| compound | system | functional | remark | result |
|---|---|---|---|---|
| amorphous indium gallium zinc oxide with an atomic ratio of In:Ga:Zn = 5:1:3 | O atom (bonded to 2 In and 1 Ga at 1.83 to 2.38 Å), melt-quench model no. 2, without defects | r2SCAN with semicore states | such values missed their lab check; a learned potential made the glass | ¹⁷O quadrupole coupling constant (C_Q) 4.54 MHz |
| amorphous indium gallium zinc oxide with an atomic ratio of In:Ga:Zn = 3:1:2 | O atom (bonded to 3 In and 1 Ga at 2.04 to 2.22 Å), melt-quench model no. 3, without defects | r2SCAN with semicore states | such values missed their lab check; a learned potential made the glass | ¹⁷O quadrupole coupling constant (C_Q) -2.27 MHz |
| amorphous InGaZnO4 quenched at 270 K/ps | O atom (bonded to 1 In, 2 Ga and 1 Zn; 2.77 Å from the defect) at an O vacancy holding one H (charge -1; as H on metal; the missing O was bonded to 1 In, 1 Ga and 2 Zn; nearest metals Zn at 1.7 Å, Zn at 1.8 Å, Ga at 1.8 Å, In at 2.6 Å and Zn at 3.3 Å) | HSE06 on r2SCAN geometries | such values missed their lab check; a learned potential made the glass; it may ionize in a larger cell; metals trap two of the electrons, and in HSE06 such forms are almost never as stable as charge +1 | ¹⁷O quadrupole coupling constant (C_Q) -3.39 MHz |
| amorphous indium gallium zinc oxide with an atomic ratio of In:Ga:Zn = 1:3:6 | O atom (bonded to 2 Ga and 2 Zn; 2.66 Å from the defect) at an O vacancy holding one H (charge -1; as H on metal; the missing O was bonded to 1 In, 1 Ga and 2 Zn; nearest metals Ga at 1.9 Å, Zn at 2.0 Å, Zn at 2.3 Å, In at 2.9 Å and Zn at 3.5 Å) | LAK on r2SCAN geometries | such values missed their lab check; a learned potential made the glass; it may ionize in a larger cell; metals trap two of the electrons, and in HSE06 such forms are almost never as stable as charge +1 | ¹⁷O quadrupole coupling constant (C_Q) -2.82 MHz |
| amorphous indium gallium zinc oxide with an atomic ratio of In:Ga:Zn = 2:1:1 | O atom (bonded to 4 In; 3.76 Å from the defect) at interstitial H (charge +1; as a hydroxyl; nearest metals Zn at 2.5 Å, In at 2.7 Å, In at 2.8 Å, In at 3.2 Å and In at 3.2 Å) | HSE06 on r2SCAN geometries | such values missed their lab check; a learned potential made the glass | ¹⁷O quadrupole coupling constant (C_Q) 3.79 MHz |
| amorphous indium gallium zinc oxide with an atomic ratio of In:Ga:Zn = 4:2:3 | O atom (bonded to 3 In and 1 Ga at 1.89 to 2.36 Å), melt-quench model no. 1, without defects | r2SCAN with semicore states | such values missed their lab check; a learned potential made the glass | ¹⁷O quadrupole coupling constant (C_Q) 1.54 MHz |
| amorphous indium gallium zinc oxide with an atomic ratio of In:Ga:Zn = 3:2:1 | O atom (bonded to 2 In, 1 Ga and 1 Zn; 3.29 Å from the defect) at an O vacancy (charge 0; the missing O was bonded to 2 In and 2 Ga; nearest metals In at 1.9 Å, Ga at 2.2 Å, In at 2.3 Å, Ga at 2.4 Å and In at 2.9 Å) | LAK on r2SCAN geometries | such values missed their lab check; a learned potential made the glass | ¹⁷O quadrupole coupling constant (C_Q) -3.31 MHz |
| amorphous In-Zn oxide (In:Zn = 1:3) | O atom (bonded to 1 In and 3 Zn; 2.67 Å from the defect) at interstitial H (charge -1; as H on metal; nearest metals Zn at 1.6 Å, Zn at 1.9 Å, In at 2.9 Å, Zn at 3.0 Å and Zn at 3.0 Å) | HSE06 on r2SCAN geometries | such values missed their lab check; a learned potential made the glass; usually not the lowest form at this charge | ¹⁷O quadrupole coupling constant (C_Q) -2.83 MHz |
| amorphous indium gallium zinc oxide with an atomic ratio of In:Ga:Zn = 10:1:1 | O atom (bonded to 4 In; 3.25 Å from the defect) at interstitial H (charge +1; as a hydroxyl; nearest metals In at 2.6 Å, In at 2.6 Å, In at 3.0 Å, In at 3.1 Å and In at 3.2 Å) | HSE06 on r2SCAN geometries | such values missed their lab check; a learned potential made the glass; includes a lasting rearrangement of the glass | ¹⁷O quadrupole coupling constant (C_Q) 3.69 MHz |
| amorphous In-Ga-Zn oxide (In:Ga:Zn = 2:2:1) | O atom (bonded to 3 Ga; 3.17 Å from the defect) at interstitial H (charge +1; as a hydroxyl; nearest metals Ga at 2.3 Å, Ga at 2.5 Å, Ga at 2.5 Å, In at 2.6 Å and Zn at 3.0 Å) | r2SCAN | such values missed their lab check; a learned potential made the glass | ¹⁷O quadrupole coupling constant (C_Q) -2.84 MHz; electric-field-gradient (EFG) asymmetry η 0.85 |
| amorphous indium gallium zinc oxide with an atomic ratio of In:Ga:Zn = 2:1:2 | O atom (bonded to 2 In and 2 Zn; 2.88 Å from the defect) at interstitial H (charge -1; as H on metal; nearest metals In at 1.8 Å, In at 2.0 Å, In at 3.0 Å, Ga at 3.0 Å and Zn at 3.2 Å) | LAK on r2SCAN geometries | such values missed their lab check; a learned potential made the glass; usually not the lowest form at this charge; the sign means little, as η is near 1 | ¹⁷O quadrupole coupling constant (C_Q) 1.32 MHz |
| non-crystalline In-Ga oxide of metal composition In:Ga = 3:1 | O atom (bonded to 1 In and 2 Ga; 3.27 Å from the defect) at an O vacancy (charge +2; the missing O was bonded to 2 In and 1 Ga; nearest metals In at 2.1 Å, Ga at 2.4 Å, In at 2.8 Å, In at 3.1 Å and In at 3.5 Å) | r2SCAN | such values missed their lab check; a learned potential made the glass; includes a lasting rearrangement of the glass | ¹⁷O quadrupole coupling constant (C_Q) 5.06 MHz; electric-field-gradient (EFG) asymmetry η 0.21 |
| amorphous indium gallium zinc oxide with an atomic ratio of In:Ga:Zn = 1:2:1 | O atom (bonded to 1 In, 2 Ga and 1 Zn at 1.89 to 2.26 Å), melt-quench model no. 4, without defects | LAK on r2SCAN geometries | such values missed their lab check; a learned potential made the glass | ¹⁷O quadrupole coupling constant (C_Q) 3.73 MHz |
| amorphous indium gallium zinc oxide with an atomic ratio of In:Ga:Zn = 1:1:4 | O atom (bonded to 1 Ga and 3 Zn; 2.94 Å from the defect) at an O vacancy holding two H (charge 0; as two H on metals; the missing O was bonded to 1 Ga and 2 Zn; nearest metals Zn at 1.8 Å, Zn at 1.9 Å, Ga at 2.4 Å, Zn at 3.3 Å and Ga at 3.3 Å) | LAK on r2SCAN geometries | such values missed their lab check; a learned potential made the glass; the sign means little, as η is near 1 | ¹⁷O quadrupole coupling constant (C_Q) -2.26 MHz |
| non-crystalline Ga-Zn oxide of metal composition Ga:Zn = 1:5 | O atom (bonded to 4 Zn; 3.08 Å from the defect) at an O vacancy holding one H (charge +1; as H on metal; the missing O was bonded to 4 Zn; nearest metals Zn at 1.8 Å, Zn at 1.9 Å, Zn at 1.9 Å, Zn at 2.7 Å and Ga at 3.8 Å) | r2SCAN | such values missed their lab check; a learned potential made the glass; the sign means little, as η is near 1 | ¹⁷O quadrupole coupling constant (C_Q) -1.78 MHz; electric-field-gradient (EFG) asymmetry η 1 |
| amorphous Ga2O3 (a-Ga2O3) | O atom (bonded to 3 Ga at 1.81 to 1.94 Å) (the lower in coupling of 2 such), melt-quench model no. 1, without defects | r2SCAN with semicore states | such values missed their lab check; a learned potential made the glass | ¹⁷O quadrupole coupling constant (C_Q) 4.52 MHz |